monoclinic ZrO<sub>2</sub> (#14), complex of hydrogen at an interstitial site and a native oxygen interstitial, charge 0, spin 1/2, about C1 symmetry, nucleus: Zr with 8 O at 2.06 to 2.31 Å, 2.2 Å from the atom with the most spin by HSE06 (remark: this charge is never the stable one) => e²qQ/h (⁹¹Zr) 20.3 MHz, η<sub>Q</sub> 0.81, N↑ − N↓ in the atom's Voronoi cell -0.009 electrons, l = 0 projected spin population in the atom's PAW sphere -0.003 electrons, integrated p spin density inside the atomic PAW sphere -0.001 electrons, d-orbital spin population in the atom's PAW sphere -0.006 electrons
P42/nmc ZrO<sub>2</sub> containing 12.5 cation% Y, 6.25 cation% Ge and compensating vacancies on 3.12% of O sites, no applied stress, one SQS realization with cell contents Zr<sub>26</sub>Y<sub>4</sub>Ge<sub>2</sub>O<sub>62</sub> by r²SCAN+rVV10 => mean q<sub>B</sub>(Y) 2.25 e, mean q<sub>B</sub>(Zr) 2.69 e, mean q<sub>B</sub>(Ge) 2.50 e, mean q<sub>B</sub>(O) -1.36 e
am-InGaZnO<sub>4</sub>, Ga atom (bonded to 4 O; 3.12 Å from the defect) at an O vacancy holding one H (charge +1; as H on metal; the missing O was bonded to 1 In, 2 Ga and 1 Zn; nearest metals Ga at 1.8 Å, Zn at 2.1 Å, In at 2.3 Å, Ga at 2.3 Å and Ga at 3.4 Å) by r2SCAN (remark: not checked against measurements; a learned potential made the glass; without the cell's charged background, about 0.2 eV higher per unit of positive charge; with the core hole its sign may differ) => initial-state Ga 1s core-level shift (CLS) from the mean Ga binding energy in the defect-free film -0.22 eV, initial-state contribution to the Ga 1s binding energy shift, referenced to the same atom with no defect present 0.20 eV
dissociation of NiO(acac)* into Ni(acac)* and O* on Ni(111), acac: acetylacetonate by optB88-vdW//rev-vdW-DF2 (remark: the same calculation in rev-vdW-DF2 missed its lab check) => reaction barrier measured from the adsorbed reactant 0.25 eV
a single H adatom on bare AlN(10-10) by transition-state theory on rev-vdW-DF2 with r²SCAN+rVV10's prefactor (remark: the same calculation in r2SCAN+rVV10 missed its lab check on barriers; the prefactor is assumed, and may be tenfold off) => jump rate per path in the next-easiest direction after the easiest at 25 °C 2.6e-12 s⁻¹, jump rate per path in the next-easiest direction after the easiest at 100 °C 2.6e-07 s⁻¹, jump rate per path in the next-easiest direction after the easiest at 250 °C 0.14 s⁻¹, jump rate per path in the next-easiest direction after the easiest at 400 °C 220 s⁻¹
Al(C<sub>2</sub>H<sub>5</sub>)<sub>2</sub> on the Al-terminated (001) surface of θ-phase CuAl<sub>2</sub> by rev-vdW-DF2 => adsorbate net charge from Bader charge analysis 0.04 e, ΔWF on adsorption, 1.46 nm² per adsorbate -0.19 eV, highest unscaled harmonic adsorbate frequency ω<sub>max</sub> 2993 cm-1
amorphous Al<sub>2</sub>O<sub>3</sub> with 7.2×10¹⁴ OH/cm², reaction O-H* + AlMe3 → O-AlMe2* + CH4 (AlMe3 = trimethylaluminium), 1.11 nm² surface unit cell, gas-phase pressure of 10 Pa by transition-state theory on r²SCAN+rVV10 (remark: this method missed its lab check on sticking probabilities; a lower path may exist; includes a surface proton's move; one patch of a glass that a learned potential made; the slab has a lower form) => activation energy for reaction out of the adsorbed state from the Arrhenius equation at 250 °C 0.25 eV, lg(A/s⁻¹) for the forward reaction of the adsorbed reactant, T = 250 °C 12.8, log10 of the rate constant from the adsorbed state in s⁻¹ at 250 °C 10.4
HfO<sub>2</sub>(-111) (monoclinic, hydroxylated, terminal OH 2.3/nm², bridging OH 2.3/nm²), gain peak (mostly the antisymmetric C-H stretch of CH3 bonded to Si) in the infrared difference spectrum (after less before, reacting groups only, field normal to the surface, 20 cm-1 line width) of the step O-H* + SiMe3Cl → O-SiMe3* + HCl, 1.3 nm² supercell by r²SCAN+rVV10 (remark: not checked against measurements; the product may have lower forms) => IR intensity gained per cell (single-line equivalent at equal height) 13 km/mol
neutral loss of NH<sub>2</sub> on electron ionization of gaseous GeCl<sub>3</sub>(NH<sub>2</sub>) (products: GeCl<sub>3</sub>⁺ + NH<sub>2</sub> + 2 e⁻) by ωB97M-V//ωB97X-D3(BJ) (remark: not checked against measurements) => 0 K thermochemical limit for the reaction 12.02 eV
gas-phase reaction [InCl2Br]2 → 2 InCl2Br by a collision-limit estimate on ωB97M(2)//PBE0-D3(BJ) (remark: not checked against measurements) => log10 of an upper bound on the high-pressure rate constant in s⁻¹ at 200 °C 5.1, log10 of an upper bound on the high-pressure rate constant in s⁻¹ at 300 °C 7.6, log10 of an upper bound on the high-pressure rate constant in s⁻¹ at 400 °C 9.3
gaseous ZrCl2⁻, doublet, anion of: zirconium dichloride by B2GP-PLYP-D3(BJ)//ωB97X-D3(BJ) => ΔE<sub>el</sub>(doublet → quartet) 0.33 eV
O vacancy with added N near the amorphous HfO<sub>2</sub>/amorphous InGa<sub>3</sub>Zn<sub>2</sub>O<sub>8</sub> interface, 5.8 Å into the a-HfO<sub>2</sub> from interface 1 by HISS (remark: one site in one model; a metastable level in HSE06; the same calculation in HSE06 missed its lab check) => thermodynamic charge-state transition energy (0/-1) measured from the valence band top of amorphous InGa<sub>3</sub>Zn<sub>2</sub>O<sub>8</sub> 3.14 eV
amorphous indium gallium oxide with an atomic In:Ga ratio of 3:1, O atom (neighbours Ga at 1.84 Å (which has 3 O), Ga at 1.92 Å (4 O), In at 2.26 Å (6 O); 2.2 Å from the defect) at an O vacancy (charge +1; the missing O was bonded to 1 In and 2 Ga; nearest metals Ga at 1.7 Å, In at 2.1 Å, Ga at 2.1 Å, Ga at 3.2 Å and In at 3.2 Å) by HSE06 on r²SCAN geometries (remark: a learned potential made the glass; this form is never the stable one in HSE06) => site-projected s spin magnetisation (PAW sphere) 0.006 electrons, p component of the local spin magnetization in the PAW sphere 0.060 electrons
amorphous oxide with a metal composition of In:Ga:Zn = 10:1:1, In atom (bonded to 5 O at 2.01 to 2.23 Å), quenched structure 3, no defects by LAK on r²SCAN geometries (remark: such values missed their lab check, which had only other elements; a learned potential made the glass; the sign means little, as η is near 1) => indium-115 quadrupolar coupling C_Q 160 MHz
In4AsP3 (P-43m), Ge on P's site, an ordered alloy by DD-RSH-CAM (remark: not converged with the cell's size; this method missed its lab check on levels) => free-to-bound emission linewidth at room temperature (electron capture in charge state 0) 0.27 eV
gas-phase oxidative addition CoCp(CO) + CH3CH2I → Co(C2H5)CpI(CO) by transition-state theory with Eckart tunneling on ωB97M-V//ωB97X-D3(BJ) (remark: this method missed its lab check on rates; needs a change of spin, so may be far slower; may be far slower at low pressure; backside and radical paths weren't searched) => log10 of the HPL rate coefficient (cm³ molecule⁻¹ s⁻¹) on the triplet PES at 100 °C -23.0, log10 of the HPL rate coefficient (cm³ molecule⁻¹ s⁻¹) on the triplet PES at 200 °C -21.2, log10 of the HPL rate coefficient (cm³ molecule⁻¹ s⁻¹) on the triplet PES at 300 °C -20.0, log10 of the HPL rate coefficient (cm³ molecule⁻¹ s⁻¹) on the triplet PES at 400 °C -19.2
4H-SiC, complex of arsenic on the silicon site and oxygen on the carbon site, 4H polytype, charge +2, spin 1/2, on the hexagonal site of C and the quasi-cubic site of Si, about Cs symmetry, nucleus: Si with 4 C at 1.86 to 1.89 Å, 2.97 Å from the atom with the most spin, mean of 2 alike by HSE06 => N↑ − N↓ in the atom's Voronoi cell 0.024 electrons, l = 0 projected spin population in the atom's PAW sphere 0.004 electrons, integrated p spin density inside the atomic PAW sphere 0.007 electrons, d-orbital spin population in the atom's PAW sphere 0.005 electrons
product adduct in the gas-phase ligand-exchange reaction of IrF<sub>6</sub> with SiH<sub>2</sub>Cl<sub>2</sub> to give IrClF<sub>5</sub> and SiH<sub>2</sub>ClF, total spin 3/2 by PBE0-D3(BJ)//ωB97X-D3(BJ) (remark: not checked against measurements; strong spin-orbit coupling is left out) => enthalpy minus the summed enthalpies of the isolated reactants, all at 298 K -77.3 kJ/mol
NH<sub>2</sub>- and NH-covered beta-phase Si<sub>3</sub>N<sub>4</sub>(0001) (6.0 and 6.0 per nm², respectively), N atom (in F4H3MoN2; bonded to 2 H and N; donating an H bond to F) of the adsorbed product of the step N-MoF5* + N2H4 → N-MoF4(NHNH2)* + HF (earlier: MoF6 binds at N-H and loses F as HF), areal coverage of 0.67 per square nanometer by PBEsol ΔSCF on r²SCAN+rVV10 geometries (remark: its lab check passed, but had no case like this; the product may have lower forms) => nitrogen 1s ionisation energy referred to the adsorbate-free surface's vacuum level after calibration against a single measured line 403.63 eV, N 1s binding energy shift relative to the substrate peak 3.08 eV
ZrO<sub>2</sub> with the monoclinic P21/c structure, Cr acceptors on 12.5% of the cation sublattice, O-site vacancies (3.12%) providing charge compensation, no applied stress, one SQS realization with cell contents Zr<sub>28</sub>Cr<sub>4</sub>O<sub>62</sub> by r²SCAN+rVV10 (remark: not checked against measurements) => shortest edge length of the pseudo-cubic unit cell 5.079 Å, pseudocubic lattice parameter b<sub>pc</sub>, with a<sub>pc</sub> ≤ b<sub>pc</sub> ≤ c<sub>pc</sub> 5.207 Å, largest pseudocubic lattice parameter 5.228 Å
amorphous SiO<sub>2</sub> with 4.1×10¹⁴ OH/cm², reaction OH* + PhSH → SPh* + H2O (PhSH = benzenethiol), 1.45 nm² surface unit cell, gas-phase pressure of 10 Pa by transition-state theory on ωB97M-V//r²SCAN+rVV10 (remark: r2SCAN+rVV10 missed its lab check on sticking probabilities; one patch of a glass that a learned potential made; the slab has a lower form) => activation energy for reaction out of the adsorbed state from the Arrhenius equation at 250 °C 1.94 eV, log10 of the rate constant from the adsorbed state in s⁻¹ at 250 °C -7.6, lg(k<sub>rev</sub>/s⁻¹), T = 250 °C 0.8, base-10 logarithm of the reactive sticking coefficient, 250 °C -16.7
HCl + Sn(OH)<sub>3</sub>(NHSn(OH)<sub>3</sub>) → Sn(OH)<sub>3</sub>(NH<sub>2</sub>) + SnCl(OH)<sub>3</sub> (in water), undissociated solutes at 1 mol L⁻¹ in pure water, no explicit solvent molecules by PBE0-D3(BJ)/SMD//B3LYP-D4 (remark: checked against only a few measurements) => reaction Gibbs energy Δ<sub>r</sub>G at 25 °C -76.2 kJ/mol
gaseous Zr(SH)⁺, triplet, cation of: (sulfanyl)zirconium by B2GP-PLYP-D3(BJ)//ωB97X-D3(BJ) (remark: the singlet is spin-contaminated, so the true gap is probably about twice this) => triplet-to-singlet electronic energy change 0.21 eV
a Ti vacancy in a stack of monoclinic HfO2(001) between Ti3AlC(001) electrodes, in the electrode's outer plane at interface 1, at a site bonded to 4 Al + 1 C + 1 O, 7.5×10¹³ per cm² by PBEsol (remark: one site in one model; includes another atom's leaving its site; not checked against measurements) => formation energy at the electrode's Fermi level (against hcp Ti) 2.97 eV